Task: estimate the r²SCAN result for orthorhombic GeSeS (space group #24).
Answer: modulus of rigidity 15 GPa and modulus of elasticity 36 GPa

Task: estimate the PBEsol result for orthorhombic Hf(CN2)2 (space group #70).
Answer: modulus of rigidity 76 GPa and modulus of elasticity 197 GPa

Task: estimate the r²SCAN result for orthorhombic GaAlN2 (space group #33).
Answer: modulus of rigidity 123 GPa and modulus of elasticity 307 GPa

Task: estimate the r²SCAN result for tetragonal Co4RhIr (space group #123).
Answer: modulus of rigidity 90 GPa

Q: What does r²SCAN+U+rVV10 give for CuCo4O5 (space group P-1)?
A: The modulus of rigidity is 74 GPa and the modulus of elasticity is 197 GPa.

Task: estimate the r²SCAN result for hexagonal LiPdBi (space group #194).
Answer: modulus of rigidity 11 GPa and modulus of elasticity 30 GPa

Task: estimate the r²SCAN result for PaRuGe (space group Cmcm).
Answer: modulus of rigidity 61 GPa and modulus of elasticity 164 GPa

Task: estimate the r²SCAN result for hexagonal Nb2In2N (space group #194).
Answer: modulus of rigidity 62 GPa and modulus of elasticity 160 GPa

Q: What does r²SCAN give for ZnBeTe2 (space group Pna21)?
A: The modulus of rigidity is 32 GPa and the modulus of elasticity is 81 GPa.

Q: What does r²SCAN give for alpha-Ga4GeO8 (space group C2/m)?
A: The modulus of rigidity is 82 GPa and the modulus of elasticity is 214 GPa.

Q: What does r²SCAN give for monoclinic Pt5Si3 (space group #12)?
A: The modulus of rigidity is 60 GPa and the modulus of elasticity is 160 GPa.

Task: estimate the r²SCAN+U result for rhombohedral CuVO3 (space group #161).
Answer: modulus of rigidity 36.2 GPa and modulus of elasticity 99.8 GPa

Q: What does r²SCAN give for monoclinic CaAlO(BO3) (space group #15)?
A: The modulus of rigidity is 28 GPa and the modulus of elasticity is 75 GPa.

Q: What does r²SCAN+U give for Ni5HfO4(BO3)2 (space group Pnma)?
A: The modulus of rigidity is 81 GPa and the modulus of elasticity is 210 GPa.

Task: estimate the PBEsol result for cubic CoGe2 (space group #225).
Answer: modulus of rigidity 42 GPa and modulus of elasticity 116 GPa

Q: What does r²SCAN give for rhombohedral AgInS2 (space group #166)?
A: The modulus of rigidity is 21 GPa and the modulus of elasticity is 57 GPa.

Task: estimate the r²SCAN result for hexagonal SrPtSb (space group #187).
Answer: modulus of rigidity 28 GPa and modulus of elasticity 73 GPa

Task: estimate the r²SCAN result for NiTe2 (space group Pnma).
Answer: modulus of rigidity 33 GPa and modulus of elasticity 84 GPa

Q: What does r²SCAN give for trigonal CsSnSb (space group #156)?
A: The modulus of rigidity is 12 GPa and the modulus of elasticity is 31 GPa.

Task: estimate the r²SCAN+U result for delafossite YCuO2 (space group #166).
Answer: modulus of rigidity 36 GPa and modulus of elasticity 100 GPa

Task: estimate the r²SCAN result for orthorhombic AgGa2AsS2 (space group #36).
Answer: modulus of rigidity 26 GPa and modulus of elasticity 70 GPa

Q: What does r²SCAN give for Mg5Ag2Sb4 (space group I-42m)?
A: The modulus of rigidity is 20 GPa and the modulus of elasticity is 53 GPa.

In the lab, SiO2 (amorphous) shows a Young's modulus of 70 GPa (bulk). In the lab, SiO2 (amorphous, vitreous) shows a shear modulus of 31 GPa (298 K).
Q: What does r²SCAN give for rhombohedral SiO2 (space group #155)?
A: The modulus of rigidity is 28 GPa and the modulus of elasticity is 75 GPa.

Task: estimate the r²SCAN result for cubic Fe8Co7Ni (space group #221).
Answer: modulus of rigidity 105 GPa and modulus of elasticity 268 GPa

Q: What does r²SCAN give for orthorhombic CrMoO4 (space group #65)?
A: The modulus of rigidity is 124 GPa and the modulus of elasticity is 318 GPa.

Task: estimate the r²SCAN result for triclinic TaNbO5 (space group #2).
Answer: modulus of rigidity 70 GPa and modulus of elasticity 178 GPa

Task: estimate the PBEsol result for cubic Ba2CeTiO6 (space group #225).
Answer: modulus of rigidity 70 GPa and modulus of elasticity 182 GPa

Task: estimate the r²SCAN result for SrMg2Mo3O12 (space group R-3c).
Answer: modulus of rigidity 29 GPa and modulus of elasticity 76 GPa

Q: What does r²SCAN give for monoclinic AuSbS2 (space group #15)?
A: The modulus of rigidity is 5 GPa and the modulus of elasticity is 13 GPa.

Task: estimate the r²SCAN result for hexagonal Ge2ON2 (space group #176).
Answer: modulus of rigidity 44 GPa and modulus of elasticity 114 GPa

Task: estimate the r²SCAN result for trigonal Ca7Si16O39 (space group #147).
Answer: modulus of rigidity 26 GPa and modulus of elasticity 63 GPa

Q: What does r²SCAN give for rhombohedral Li2BaY2Sc2Te6 (space group #166)?
A: The modulus of rigidity is 22 GPa and the modulus of elasticity is 58 GPa.